Simulation summary

r²SCAN-D4//ωB97X-D3(BJ) predicts that the reaction C₂H₅F(g) + e⁻ → CH₃CHF⁻(g) + H(g) (parent molecule: fluoroethane) (remark: not checked against measurements) has a thermochemical threshold energy at 0 K of 4.08 eV.